With r2SCAN meta-GGA, we obtain for an O atom (bonded to 1 Ga and 2 Zn; 3.63 Å from the defect) at interstitial H (charge +1; as a hydroxyl; nearest metals In at 2.5 Å, Zn at 2.6 Å, Zn at 2.8 Å, Ga at 2.9 Å and Zn at 3.2 Å) in reduced-density amorphous InGaZnO$_{4}$ (ρ = 5.53 g cm⁻³) (remark: such values missed their lab check; a learned potential made the glass) a NQCC C_Q for ¹⁷O of 5.46 MHz and an EFG asymmetry parameter η of 0.51.